a-Hf$_{0.5}$Zr$_{0.5}$O$_{2}$-coated a-SiO$_{2}$, model's 10 Zr atoms bonded to six O in the amorphous Hf0.5Zr0.5O2 in a stack by PBEsol on HSE06 geometries (remark: atoms' shifts narrowly missed their lab check; one small model of the interface) -> mean initial-state ΔBE(Zr 3d) relative to the a-Hf$_{0.5}$Zr$_{0.5}$O$_{2}$ interior average 0.03 eV, minimum initial-state ΔBE(Zr 3d) vs. mean line in the a-Hf$_{0.5}$Zr$_{0.5}$O$_{2}$ interior -0.36 eV, maximum Zr 3d binding-energy shift in the initial-state approximation, referenced to the mean in the amorphous Hf$_{0.5}$Zr$_{0.5}$O$_{2}$ interior 0.63 eV
H-covered Si(001)-2×1, strained by −3.0% in its plane, reaction H* + H* → H2(g) (recombinative desorption) with one atom from each of two neighbouring top atoms that aren't dimerised (SiH-H and SiH-H), 2.22 nm² cell by ωB97M-V//r2SCAN+rVV10 (remark: r2SCAN+rVV10 missed its lab check on barriers; a lower path may exist) -> E$_{a}$ 2.93 eV, reverse reaction barrier relative to the adsorbed product state 2.73 eV
zinc-blende InP (space group F-43m), Mo on In's site by r2SCAN+rVV10 with HSE06 band edges (remark: less sure for a partly filled d or f shell) -> charge-state transition level (+1/0) referenced to the VBM 1.06 eV, charge-state transition level (+1/0) under the CBM 0.36 eV
otherwise H-covered 4H-SiC(0001) with bilayer steps, reaction SiH3CH3(g) → SiH2CH3* + H* (dissociative adsorption; SiH2CH3 goes to the C atom and H to the Si atom) at an atom of a step's edge and a top atom bonded to it (bare C and bare Si), 2.62 nm² cell by r2SCAN+rVV10 -> d(Si–C) at the TS (bond formed) 2.71 Å, d(H–Si) at the TS (bond formed) 1.67 Å, TS bond length of the Si–H bond that is cleaved 1.67 Å, lower limit of the transition-state imaginary frequency 131 1/cm
NiCl$_{2}$(10-14) slab with one more NiCl$_{2}$ unit, reaction Ni* + Cl* + Hhfac(g) → Ni(hfac)* + HCl(g) at the added Ni atom (originally bonded to 4 Cl), simulation cell with a 1.44 nm² cross-section parallel to the surface by RPBE//r2SCAN+rVV10 (remark: not checked against measurements; its electronic state is in doubt) -> ΔE$_{uptake}$ of the ligand 0.39 eV
NaPb$_{3}$ (space group Pm-3m), r2SCAN-relaxed structure by r2SCAN + spin-orbit coupling -> ρ₀λ figure of merit in the constant-mean-free-path approximation 13.6 ×10⁻¹⁶ Ω m²
one additional N atom incorporated in an amorphous Ti$_{37}$Al$_{27}$C$_{36}$ matrix, in one cell, at the highest saddle of the easiest endless path, with nearby atoms Al 1.81, Al 1.89, Ti 1.89 Å away by r²SCAN (remark: a learned potential made the glass) -> AIM charge of N -2.08 e, approximate partial atomic volume of nitrogen 6.2 Å3, maximum atomic displacement in the host (occurring for Al) 0.40 Å
gas-phase dissociative ionization e⁻ + TaEtCl2 → TaEtCl⁺ (rearranged) + Cl + 2 e⁻ by ωB97M-V//ωB97X-D3(BJ) (remark: not checked against measurements; a ground state's spin is unsure) -> 0 K thermochemical limit for the reaction 11.69 eV